## hexagonal PbSiC<sub>2</sub>(11-20) (P6<sub>3</sub>mc, hexagonal), d<sub>slab</sub> = 6.8 Å
HSE06@PBE results
VBM depth below vacuum: 4.02 eV

## AgO (P42/mmc), (101) surface, 11.1 Å film
PBEsol results
γ<sub>surf</sub>: 0.55 J/m^2